Relaxed structures from a DFT study of Ru on Si's site at the perfect 60° dislocation in Si (Fd-3m)

They can include metastable forms and reference structures, such as a clean host or a free molecule. Learned potentials proposed many of the starting structures, and made any amorphous part.

The defect in the dipole's cell (RuSi575, charge +2), relaxed in r2SCAN:
576
Lattice="18.2425 -18.9558 -1.0481 21.6862 18.9558 0.6063 0 0 15.3992" pbc="T T T"
Si 23.832 -0.399 -0.204
Si 25.973 0.445 -0.196
Si 17.629 -2.759 -0.072
Si 19.815 -16.207 0.02
Si 22.101 -15.406 0.028
Si 20.056 -6.718 0.046
Si 22.269 -5.921 0.042
Si 15.475 -3.595 -0.001
Si 22.113 -3.555 -0.047
Si 24.322 -2.73 -0.028
Si 15.461 -15.43 0.087
Si 15.633 -13.077 0.149
Si 22.274 -13.036 0.075
Si 17.843 -12.251 0.096
Si 24.548 -12.272 0.112
Si 17.895 -9.889 0.11
Si 24.596 -9.876 0.105
Si 20.108 -9.084 0.082
Si 13.5 -6.833 0.147
Si 26.843 -6.652 0.112
Si 15.644 -5.949 0.083
Si 29.075 -3.326 0.125
Si 11.297 -3.172 0.142
Si 13.541 -9.153 0.179
Si 26.851 -9.077 0.162
Si 29.093 -5.774 0.172
Si 10.889 -0.924 0.329
Si 11.341 -9.894 0.35
Si 31.487 -2.674 0.364
Si 9.131 -6.143 0.484
Si 38.771 -0.428 0.532
Si 6.917 -6.791 0.609
Si 9.144 -3.858 0.596
Si 32.037 -0.352 0.584
Si 34.374 0.442 0.616
Ru 29.652 0.466 0.731
Si 4.992 -2.751 0.763
Si 34.909 2.761 0.764
Si 30.808 3.81 0.918
Si 33.024 6.753 0.893
Si 5.428 -0.414 0.977
Si 7.702 0.31 1.042
Si 1.127 0.405 0.985
Si 30.809 6.099 1.021
Si 8.397 2.619 1.135
Si 28.605 9.859 1.141
Si 28.839 2.651 1.174
Si 10.841 3.29 1.338
Si 10.842 5.743 1.292
Si 26.479 6.755 1.311
Si 13.089 9.057 1.311
Si 26.419 9.087 1.295
Si 17.681 5.909 1.426
Si 24.317 5.912 1.382
Si 13.096 6.631 1.355
Si 19.896 6.702 1.423
Si 19.841 9.067 1.398
Si 15.345 9.857 1.373
Si 22.054 9.867 1.372
Si 22.1 12.228 1.399
Si 15.389 12.253 1.377
Si 17.663 13.017 1.418
Si 24.309 13.051 1.351
Si 24.461 15.406 1.429
Si 15.626 2.725 1.487
Si 22.333 2.74 1.521
Si 17.838 3.543 1.504
Si 24.498 3.56 1.454
Si 17.823 15.387 1.477
Si 20.109 16.182 1.486
Si 27.514 -0.126 1.589
Si 13.976 -0.453 1.667
Si 20.547 -0.411 1.711
Si 16.118 0.389 1.653
Si 22.731 0.398 1.71
Si 18.76 -3.563 1.869
Si 25.588 -3.44 1.923
Si 14.376 -2.803 1.917
Si 20.949 -2.758 1.855
Si 16.512 -16.238 1.985
Si 18.752 -15.402 1.955
Si 18.934 -13.038 2.01
Si 21.174 -12.233 2
Si 21.232 -9.861 2.006
Si 16.805 -9.091 2.039
Si 23.472 -9.065 2.019
Si 16.744 -6.737 2.01
Si 23.444 -6.677 1.977
Si 18.931 -5.923 1.962
Si 25.683 -5.844 2.011
Si 12.361 -3.904 2.047
Si 27.85 -2.516 1.975
Si 14.587 -12.248 2.082
Si 14.621 -9.914 2.103
Si 27.977 -9.921 2.106
Si 30.229 -6.622 2.13
Si 12.436 -6.187 2.123
Si 32.518 -5.883 2.249
Si 10.24 -9.169 2.309
Si 32.632 -3.493 2.301
Si 10.231 -6.868 2.37
Si 34.977 -2.762 2.361
Si 35.464 -0.426 2.477
Si 37.744 0.381 2.471
Si 5.868 -5.969 2.554
Si 8.125 -2.95 2.553
Si 31.091 0.775 2.563
Si 5.94 -3.643 2.659
Si 33.969 3.643 2.724
Si 10.842 -0.892 2.775
Si 31.765 2.995 2.844
Si 34.069 5.965 2.801
Si 2.177 -0.404 2.91
Si 4.466 0.402 2.943
Si 8.563 -0.667 2.963
Si 4.949 2.74 3.001
Si 29.726 6.816 2.978
Si 29.7 9.118 3.04
Si 7.296 3.465 3.062
Si 7.421 5.856 3.093
Si 27.777 3.512 3.171
Si 27.615 5.886 3.163
Si 9.71 6.599 3.194
Si 11.966 9.901 3.216
Si 25.326 9.901 3.21
Si 12.149 2.626 3.317
Si 14.288 5.876 3.3
Si 16.524 6.688 3.338
Si 23.208 6.711 3.302
Si 16.484 9.069 3.307
Si 23.146 9.067 3.288
Si 18.723 9.854 3.323
Si 18.773 12.225 3.34
Si 25.354 12.234 3.258
Si 21.015 13.022 3.333
Si 19.003 2.746 3.447
Si 25.619 2.761 3.382
Si 14.398 3.494 3.376
Si 21.194 3.549 3.425
Si 21.018 5.908 3.351
Si 21.187 15.384 3.401
Si 23.431 16.211 3.379
Si 12.691 0.308 3.496
Si 26.224 0.459 3.546
Si 17.225 -0.42 3.619
Si 24.011 -0.385 3.617
Si 19.394 0.398 3.605
Si 15.488 -3.596 3.844
Si 22.125 -3.546 3.798
Si 17.639 -2.762 3.783
Si 24.346 -2.733 3.815
Si 19.816 -16.204 3.871
Si 15.482 -15.426 3.925
Si 22.099 -15.398 3.876
Si 22.275 -13.029 3.923
Si 17.851 -12.248 3.944
Si 20.112 -9.08 3.929
Si 20.062 -6.713 3.89
Si 15.647 -5.95 3.938
Si 22.277 -5.914 3.887
Si 11.217 -2.993 3.853
Si 15.642 -13.071 3.987
Si 24.548 -12.264 3.958
Si 17.899 -9.886 3.958
Si 24.6 -9.869 3.952
Si 26.855 -9.068 4.009
Si 26.852 -6.639 3.959
Si 29.101 -5.749 4.023
Si 29.104 -3.292 3.965
Si 13.551 -9.174 4.059
Si 13.517 -6.865 4.052
Si 11.344 -9.894 4.209
Si 31.523 -2.635 4.218
Si 9.138 -6.098 4.32
Si 32.143 -0.312 4.325
Si 6.924 -6.765 4.449
Si 9.136 -3.8 4.42
Si 38.785 -0.434 4.387
Si 34.453 0.416 4.405
Si 5.013 -2.751 4.628
Si 34.947 2.742 4.6
Si 1.117 0.409 4.83
Si 30.796 3.826 4.818
Si 33.022 6.758 4.756
Si 5.523 -0.425 4.867
Si 30.804 6.113 4.89
Si 7.869 0.291 4.979
Si 8.43 2.626 4.995
Si 28.606 9.882 4.982
Si 10.849 5.748 5.146
Si 26.475 6.767 5.055
Si 26.42 9.097 5.093
Si 10.857 3.298 5.197
Si 24.32 5.92 5.216
Si 13.101 6.635 5.206
Si 13.091 9.06 5.162
Si 19.84 9.068 5.248
Si 15.347 9.858 5.224
Si 22.055 9.868 5.219
Si 22.1 12.231 5.25
Si 15.393 12.252 5.231
Si 24.313 13.048 5.205
Si 15.614 2.726 5.332
Si 28.722 2.932 5.261
Si 17.834 3.539 5.35
Si 24.486 3.568 5.285
Si 17.678 5.907 5.276
Si 19.894 6.701 5.271
Si 17.666 13.014 5.269
Si 17.83 15.381 5.328
Si 24.473 15.407 5.29
Si 20.112 16.179 5.335
Si 22.329 2.743 5.354
Si 13.842 -0.498 5.489
Si 20.584 -0.41 5.524
Si 16.011 0.378 5.485
Si 22.766 0.403 5.491
Si 27.276 -0.323 5.62
Si 18.767 -3.565 5.72
Si 20.955 -2.759 5.7
Si 16.514 -16.237 5.836
Si 18.754 -15.406 5.809
Si 23.425 -6.702 5.827
Si 18.94 -5.925 5.81
Si 12.288 -3.732 5.81
Si 25.554 -3.506 5.777
Si 14.378 -2.805 5.754
Si 27.803 -2.638 5.841
Si 18.932 -13.043 5.862
Si 14.603 -12.268 5.934
Si 21.171 -12.241 5.852
Si 21.224 -9.871 5.856
Si 16.811 -9.091 5.889
Si 23.463 -9.083 5.869
Si 16.754 -6.735 5.859
Si 12.39 -6.056 5.938
Si 25.661 -5.889 5.864
Si 14.638 -9.942 5.962
Si 27.978 -9.915 5.954
Si 30.232 -6.612 5.978
Si 32.521 -5.876 6.101
Si 32.645 -3.487 6.147
Si 10.243 -9.138 6.153
Si 10.224 -6.838 6.212
Si 34.987 -2.763 6.213
Si 35.482 -0.43 6.318
Si 37.756 0.379 6.325
Si 31.401 0.652 6.308
Si 5.884 -5.964 6.408
Si 8.185 -2.951 6.426
Si 29.115 0.863 6.4
Si 5.982 -3.634 6.521
Si 34.006 3.635 6.556
Si 34.083 5.959 6.647
Si 2.151 -0.403 6.748
Si 31.823 2.942 6.66
Si 4.423 0.413 6.756
Si 4.946 2.744 6.843
Si 29.707 6.863 6.83
Si 8.76 -0.724 6.92
Si 7.295 3.479 6.902
Si 7.42 5.867 6.938
Si 29.702 9.158 6.887
Si 27.51 6.148 7.027
Si 9.71 6.606 7.041
Si 27.578 3.865 7.057
Si 23.215 6.717 7.144
Si 23.151 9.072 7.134
Si 11.966 9.908 7.065
Si 25.343 9.875 7.051
Si 25.372 12.219 7.103
Si 12.153 2.596 7.176
Si 25.562 2.776 7.228
Si 14.397 3.484 7.229
Si 14.286 5.869 7.152
Si 21.025 5.908 7.196
Si 16.522 6.686 7.189
Si 16.483 9.067 7.159
Si 18.722 9.854 7.174
Si 18.77 12.224 7.194
Si 21.011 13.02 7.185
Si 23.417 16.21 7.225
Si 19.005 2.745 7.291
Si 21.195 3.547 7.268
Si 21.177 15.382 7.253
Si 17.227 -0.416 7.424
Si 12.751 0.283 7.419
Si 19.409 0.397 7.418
Si 25.974 0.429 7.447
Si 23.83 -0.408 7.478
Si 22.109 -3.561 7.649
Si 17.63 -2.758 7.624
Si 19.822 -16.209 7.725
Si 22.106 -15.407 7.73
Si 20.054 -6.721 7.743
Si 22.267 -5.927 7.739
Si 15.477 -3.593 7.696
Si 24.32 -2.743 7.662
Si 15.481 -15.434 7.781
Si 15.642 -13.081 7.846
Si 22.276 -13.037 7.776
Si 17.848 -12.252 7.795
Si 24.55 -12.272 7.811
Si 17.896 -9.89 7.809
Si 24.597 -9.877 7.805
Si 20.107 -9.086 7.78
Si 13.503 -6.826 7.845
Si 26.846 -6.651 7.813
Si 15.647 -5.945 7.781
Si 29.095 -3.311 7.83
Si 11.297 -3.168 7.841
Si 13.546 -9.145 7.878
Si 26.854 -9.076 7.862
Si 29.099 -5.763 7.88
Si 11.346 -9.875 8.049
Si 10.887 -0.92 8.028
Si 31.532 -2.64 8.069
Si 9.13 -6.136 8.184
Si 32.22 -0.334 8.232
Si 6.915 -6.78 8.311
Si 9.144 -3.853 8.296
Si 38.776 -0.431 8.259
Si 34.49 0.394 8.269
Si 34.949 2.729 8.448
Si 4.989 -2.752 8.464
Si 30.8 3.846 8.604
Si 33.031 6.777 8.588
Si 5.421 -0.414 8.679
Si 7.698 0.31 8.743
Si 1.13 0.403 8.7
Si 30.816 6.13 8.709
Si 29.036 0.906 8.848
Si 8.395 2.619 8.835
Si 28.598 9.873 8.843
Si 28.638 3.156 8.968
Si 10.842 3.29 9.037
Si 10.842 5.744 8.991
Si 26.438 6.816 8.996
Si 13.089 9.059 9.01
Si 26.401 9.13 8.99
Si 24.313 13.039 9.046
Si 24.456 3.577 9.14
Si 17.685 5.91 9.123
Si 24.297 5.929 9.077
Si 13.097 6.633 9.054
Si 19.9 6.702 9.118
Si 19.844 9.068 9.097
Si 15.346 9.86 9.076
Si 22.058 9.868 9.068
Si 22.1 12.229 9.098
Si 15.39 12.256 9.085
Si 17.665 13.017 9.125
Si 24.461 15.398 9.128
Si 15.629 2.726 9.184
Si 22.304 2.742 9.215
Si 17.842 3.544 9.199
Si 17.826 15.387 9.19
Si 20.111 16.181 9.194
Si 16.123 0.39 9.346
Si 13.98 -0.451 9.363
Si 20.525 -0.417 9.395
Si 27.168 -0.308 9.41
Si 22.698 0.398 9.384
Si 20.941 -2.763 9.55
Si 18.754 -3.567 9.566
Si 25.539 -3.504 9.624
Si 14.379 -2.8 9.615
Si 16.515 -16.243 9.688
Si 18.752 -15.407 9.657
Si 18.931 -13.044 9.711
Si 21.169 -12.242 9.7
Si 21.223 -9.872 9.706
Si 16.801 -9.097 9.737
Si 23.461 -9.084 9.719
Si 16.741 -6.742 9.708
Si 23.421 -6.704 9.677
Si 18.927 -5.928 9.66
Si 25.655 -5.889 9.712
Si 12.363 -3.9 9.746
Si 27.778 -2.616 9.682
Si 14.581 -12.26 9.775
Si 14.617 -9.922 9.8
Si 27.975 -9.925 9.806
Si 30.227 -6.625 9.832
Si 12.44 -6.181 9.821
Si 10.242 -9.156 10.008
Si 32.513 -5.879 9.959
Si 32.621 -3.487 10.011
Si 31.123 0.709 10.032
Si 10.234 -6.858 10.07
Si 34.966 -2.762 10.074
Si 35.436 -0.426 10.216
Si 37.724 0.379 10.201
Si 5.867 -5.967 10.258
Si 8.127 -2.949 10.254
Si 5.94 -3.641 10.361
Si 33.956 3.617 10.38
Si 10.845 -0.89 10.474
Si 31.754 2.932 10.472
Si 34.061 5.947 10.484
Si 2.172 -0.408 10.624
Si 8.565 -0.666 10.663
Si 4.463 0.4 10.65
Si 4.948 2.738 10.705
Si 29.721 6.833 10.675
Si 29.703 9.133 10.739
Si 7.296 3.463 10.763
Si 7.42 5.854 10.793
Si 27.545 6.066 10.907
Si 9.71 6.597 10.894
Si 11.964 9.897 10.917
Si 25.324 9.904 10.928
Si 12.151 2.626 11.016
Si 27.615 3.752 10.962
Si 14.291 5.875 10.998
Si 16.528 6.686 11.038
Si 23.201 6.72 11.006
Si 16.487 9.067 11.007
Si 23.143 9.074 10.99
Si 18.726 9.854 11.024
Si 18.775 12.225 11.045
Si 25.354 12.236 10.966
Si 21.017 13.02 11.037
Si 18.998 2.746 11.149
Si 25.542 2.793 11.082
Si 14.402 3.493 11.075
Si 21.186 3.551 11.13
Si 21.014 5.91 11.053
Si 21.186 15.383 11.109
Si 23.432 16.205 11.082
Si 12.696 0.309 11.194
Si 17.223 -0.42 11.316
Si 23.874 -0.402 11.329
Si 19.391 0.398 11.303
Si 26.023 0.476 11.3
Si 15.487 -3.597 11.543
Si 22.103 -3.558 11.498
Si 17.638 -2.763 11.483
Si 24.317 -2.743 11.514
Si 19.809 -16.207 11.577
Si 15.461 -15.434 11.614
Si 22.094 -15.401 11.58
Si 22.27 -13.034 11.625
Si 17.841 -12.255 11.642
Si 20.105 -9.088 11.628
Si 20.052 -6.721 11.591
Si 15.647 -5.952 11.637
Si 22.265 -5.926 11.588
Si 11.219 -2.99 11.554
Si 15.631 -13.078 11.684
Si 24.544 -12.271 11.659
Si 17.892 -9.892 11.657
Si 24.592 -9.879 11.653
Si 26.848 -9.082 11.71
Si 13.517 -6.866 11.75
Si 26.834 -6.659 11.662
Si 29.082 -5.776 11.726
Si 29.055 -3.329 11.672
Si 13.551 -9.176 11.756
Si 11.345 -9.897 11.902
Si 31.458 -2.648 11.92
Si 9.141 -6.096 12.022
Si 31.902 -0.29 12.038
Si 9.138 -3.798 12.121
Si 38.757 -0.431 12.113
Si 34.3 0.426 12.108
Si 6.927 -6.764 12.153
Si 5.016 -2.751 12.331
Si 34.918 2.734 12.276
Si 33.026 6.754 12.44
Si 1.101 0.408 12.543
Si 30.833 3.804 12.469
Si 5.529 -0.425 12.568
Si 30.812 6.097 12.565
Si 7.873 0.29 12.68
Si 8.431 2.625 12.696
Si 28.608 9.883 12.688
Si 10.849 5.746 12.846
Si 26.456 6.806 12.841
Si 26.413 9.126 12.836
Si 28.715 3.026 12.867
Si 10.858 3.297 12.896
Si 24.305 5.935 12.928
Si 13.102 6.631 12.904
Si 13.091 9.055 12.86
Si 15.347 9.855 12.924
Si 22.055 9.866 12.925
Si 15.392 12.248 12.931
Si 24.315 13.046 12.914
Si 15.615 2.725 13.034
Si 24.465 3.587 13.009
Si 17.678 5.904 12.978
Si 19.894 6.699 12.976
Si 19.841 9.065 12.951
Si 22.102 12.229 12.953
Si 17.663 13.015 12.974
Si 17.819 15.386 13.039
Si 24.477 15.404 12.993
Si 20.103 16.179 13.042
Si 22.313 2.747 13.069
Si 17.834 3.536 13.055
Si 13.844 -0.499 13.19
Si 20.552 -0.413 13.241
Si 16.014 0.377 13.187
Si 22.719 0.405 13.226
Si 27.109 -0.344 13.278
Si 18.762 -3.567 13.422
Si 20.949 -2.76 13.405
Si 16.482 -16.237 13.536
Si 18.733 -15.41 13.509
Si 23.417 -6.706 13.529
Si 18.938 -5.927 13.512
Si 12.288 -3.736 13.51
Si 25.53 -3.509 13.478
Si 14.378 -2.807 13.454
Si 27.771 -2.638 13.542
Si 18.922 -13.046 13.561
Si 14.601 -12.266 13.631
Si 21.163 -12.245 13.552
Si 21.219 -9.874 13.556
Si 16.809 -9.091 13.589
Si 23.458 -9.088 13.57
Si 16.752 -6.736 13.56
Si 12.389 -6.061 13.638
Si 25.65 -5.894 13.565
Si 14.636 -9.941 13.661
Si 27.975 -9.921 13.655
Si 30.226 -6.628 13.676
Si 32.511 -5.881 13.796
Si 32.615 -3.49 13.839
Si 10.245 -9.149 13.851
Si 10.224 -6.846 13.911
Si 34.953 -2.755 13.916
Si 35.348 -0.405 14.031
Si 37.678 0.386 14.035
Si 28.847 0.973 13.967
Si 5.886 -5.965 14.111
Si 8.188 -2.951 14.127
Si 31.245 0.748 14.099
Si 5.985 -3.635 14.223
Si 34.018 3.644 14.233
Si 34.081 5.964 14.341
Si 2.159 -0.402 14.444
Si 31.832 2.992 14.36
Si 4.428 0.413 14.455
Si 4.947 2.744 14.544
Si 29.728 6.835 14.524
Si 8.764 -0.725 14.62
Si 7.296 3.478 14.602
Si 7.418 5.865 14.638
Si 29.707 9.136 14.583
Si 9.709 6.603 14.742
Si 27.676 3.751 14.847
Si 27.555 6.062 14.754
Si 23.15 9.071 14.843
Si 11.965 9.897 14.764
Si 25.34 9.885 14.784
Si 25.371 12.226 14.82
Si 12.152 2.594 14.876
Si 25.586 2.779 14.918
Si 14.396 3.482 14.93
Si 14.285 5.867 14.852
Si 21.023 5.907 14.905
Si 16.521 6.682 14.89
Si 23.213 6.716 14.862
Si 16.482 9.063 14.858
Si 18.721 9.851 14.874
Si 18.771 12.22 14.893
Si 21.011 13.018 14.885
Si 23.418 16.212 14.923
Si 19.004 2.744 15
Si 21.195 3.546 14.986
Si 21.18 15.38 14.951
Si 17.223 -0.417 15.135
Si 12.752 0.281 15.119
Si 19.404 0.397 15.139
